Within r²SCAN+rVV10, KGaGe (space group P63/mmc) is found to have a shear modulus of 27 GPa and a Young's modulus of 64 GPa. AgMg2InS4 (space group Cm) was studied in r2SCAN, where its shear modulus equals 17 GPa and its Young's modulus equals 47 GPa. Within r²SCAN+rVV10, K2CuTaSe4 (space group Fddd) is found to have a shear modulus of 10 GPa and a Young's modulus of 27 GPa. Within r²SCAN+rVV10, NaTaN2 (space group R-3m) is found to have a shear modulus of 111 GPa and a Young's modulus of 267 GPa. Sr2TaN3 (space group C2/c) was studied in r²SCAN+rVV10, where its shear modulus equals 42 GPa and its Young's modulus equals 108 GPa. stannite Cu2MgSnS4 was studied in r2SCAN, where its shear modulus equals 26 GPa and its Young's modulus equals 71 GPa.